Calculations on Nb₃AsP₂ (P6̄m2) with DFT (LDA) yield a volume per atom of 15.8 A^3/atom.